Task: estimate the r²SCAN + T-matrix and Boltzmann transport result for cerium substituting for aluminum in w-AlN (+1 charge state, 1 × 10²⁰ defects per cm³, at 300 K within the relaxation time approximation, excluding scattering by free carriers) (remark: this method missed its lab check on dopants that give free carriers; the defect's scattering is probably a little low).
Answer: 50% accumulation frequency of the lattice thermal conductivity 6.9 THz and phonon mean free path ℓ at which the normalised accumulated κ is 50% 53 nm

Task: estimate the HSE06-D3(BJ)//r²SCAN+rVV10 result for the etch reaction NiCl2(s) + 2 CO(g) → NiCl2(CO)2(g) of NiCl₂ bulk (space group R-3m) (remark: only r2SCAN+rVV10 has a lab check's verdict).
Answer: overall energy of reaction per atom etched 1.12 eV

Q: What does HSE06-D3//r²SCAN+rVV10 give for Ti(OMe)4 adsorbed on α-cristobalite SiO2(101) with 2.4 OSiMe3 and 2.4 OH per nm² (non-dissociative adsorption, θ = 0.61 nm⁻²) (remark: not checked against measurements; one of several forms of this termination; counts from the monomer, though the vapour can be largely dimers)?
A: The E_ad (negative values indicate attraction to the surface) is -0.95 eV.

Q: What does transition-state theory on HSE06-D3(BJ)//r²SCAN+rVV10 give for the reaction O-H* + (O)2HfCl2* → (O)3HfCl* + HCl (later ligand exchange; following O-H* + HfCl4 → O-HfCl3* + HCl and then O-H* + O-HfCl3* → (O)2HfCl2* + HCl; the grafted Hf is bonded to three O of the surface; one surface proton has also moved) on hydroxylated m-HfO₂(001) with 7.6 bridging OH groups per nm² (1.06 nm² surface cell) (remark: r2SCAN+rVV10 missed its lab check on barriers; may be largely strain; the products lie above the transition state; the saddle may be that of another motion)?
A: The log₁₀ of the first-order rate constant for barrier crossing at 100 °C, in s⁻¹ is -5.3, the log₁₀ of the first-order rate constant for barrier crossing at 200 °C, in s⁻¹ is -1.2, the log₁₀ of the first-order rate constant for barrier crossing at 300 °C, in s⁻¹ is 1.5 and the log₁₀ of the first-order rate constant for barrier crossing at 400 °C, in s⁻¹ is 3.4.